Simulation summary

| crystal | case | functional | remark | ΔG°(25 °C) [kJ/mol] |
|---|---|---|---|---|
| aqueous conversion of [Hf(C3H2O4)(OH)4]²⁻ (octahedral, singlet, ligand bound by 2 carboxyl O) to [Hf(C3H2O4)(OH)4(H2O)]²⁻ (octahedral, singlet, ligand bound by 1 carboxyl O) | balanced by liquid water; ligand, in any protonation state: malonate | LC-ωPBE-D3(BJ)/SMD//B3LYP-D4 with no outer waters | not checked against measurements | 39.1 |